First-principles data

B4 ZnO, +3% uniaxial strain along [0001]; GW (G0W0@PBE); computed minimum vertical band gap: 1.907 eV [experiment: unstrained ZnO (wurtzite, P63mc): band gap = 3.37 eV]
VPt2Si3 (Pmc2_1), +3% biaxial strain in the (001) plane; r2SCAN; DOS near EF (about ±0.4 eV): 0.340 states/eV per atom; average in-plane stress (tensile positive): 9.774 GPa
YScInN3 (C2/m); PBEsol; computed band gap: 1.1 eV
Hf4Zr2C3N3 (Cm), -1.2% biaxial strain in the (010) plane; PBE; mean atomic volume: 12 Å³ per atom